DFT results

Formula, Symmetry, Theory, Bulk modulus B0 [GPa]
MnLaN₂, "Pmmn, no. 59", r²SCAN, 164
Sn₂ZnAs₂, "R-3m, no. 166", r2SCAN+rVV10, 61